wurtzite GaN in P63mc, Li on Ga's site next to Mn on Ga's site, charge 0, spin 1, about Cs symmetry, nucleus: Ga with 4 N at 1.87 to 2.04 Å, 3.21 Å from the atom with the most spin, mean of 2 alike by PBEsol on HSE06 geometries -> nuclear quadrupole coupling constant (NQCC) of gallium-69 -27.4 MHz, Voronoi atomic spin population ρ 0.009 electrons